Simulation summary

r²SCAN+rVV10 predicts that LaTeBr (space group Pmmn, orthorhombic) has a net magnetization of 0.0 μB per atom. r2SCAN meta-GGA predicts that LaPt4Si2 (space group P42/mnm) has a net magnetization of 0.0 μB per atom. GGA-PBEsol gives PdRhO$_{4}$ (space group Cmmm, orthorhombic) (remark: the magnetic order is undecided) a net magnetization of 0.0 μB per atom. r²SCAN+U predicts that iron oxyhydroxide (FeO(OH)) (space group Pca2$_{1}$, orthorhombic) has a net magnetization of 0.0 μB per atom. GGA-PBE gives ZrCo$_{2}$B (space group R-3m, rhombohedral) a net magnetization of 0.0 μB per atom. r2SCAN meta-GGA predicts that MgMnFeOsO$_{6}$ (space group R3, rhombohedral) has a net magnetization of 0.3 μB per atom. r2SCAN meta-GGA gives Cu$_{2}$O(PO$_{4}$) (space group C2/m, monoclinic) a net magnetization of 0.0 μB per atom. r2SCAN meta-GGA predicts that gadolinium gallium garnet (Gd$_{3}$Ga$_{5}$O$_{12}$) (space group Ia-3d, cubic) (remark: the magnetic order is undecided) has a net magnetization of 0.0 μB per atom. r2SCAN meta-GGA predicts that Cs4MoO4(O2) (space group C2) has a net magnetization of 0.0 μB per atom. GGA-PBE gives PrNiGe (space group I4$_{1}$md, tetragonal) (remark: 4f moments left out) a net magnetization of 0.0 μB per atom. r2SCAN meta-GGA predicts that W$_{2}$Be$_{2}$C$_{3}$ (space group P-6m2, hexagonal) has a net magnetization of 0.0 μB per atom. r2SCAN meta-GGA predicts that B82-Zr$_{2}$Al has a net magnetization of 0.0 μB per atom. r²SCAN+D4 predicts that (P3N3Br2Cl4)(Br2) (space group Cm) has a net magnetization of 0.0 μB per atom. r²SCAN+rVV10 gives CsCoFeO$_{4}$ (space group I-4, tetragonal) a net magnetization of 0.0 μB per atom. r2SCAN meta-GGA predicts that KBaBiWO$_{6}$ (space group F-43m, cubic) has a net magnetization of 0.0 μB per atom. GGA-PBE gives Lu3IrAl3Si2 (space group P-62m) a net magnetization of 0.0 μB per atom. r2SCAN meta-GGA gives KNa2Cd3P3 (space group P63/mcm) a net magnetization of 0.0 μB per atom. r2SCAN meta-GGA predicts that Zr$_{6}$CoBi$_{2}$ (space group P-62m, hexagonal) has a net magnetization of 0.0 μB per atom. r2SCAN meta-GGA gives lithium molybdenum selenide (LiMo$_{3}$Se$_{3}$) (space group P-3, trigonal) a net magnetization of 0.0 μB per atom. GGA-PBE gives GaAlN$_{2}$ (space group Pna2$_{1}$, orthorhombic) a net magnetization of 0.0 μB per atom. r²SCAN+rVV10 gives Cs$_{3}$W$_{2}$I$_{9}$ (space group R3m, rhombohedral) a net magnetization of 0.4 μB per atom. GGA-PBE gives EuMgSc$_{2}$O$_{5}$ (space group Cmcm, orthorhombic) a net magnetization of 0.0 μB per atom. r2SCAN meta-GGA gives NH4NiBr3 (space group I4/mcm) a net magnetization of 0.0 μB per atom. r2SCAN meta-GGA gives ScZrGe$_{2}$ (space group Pmc2$_{1}$, orthorhombic) a net magnetization of 0.0 μB per atom.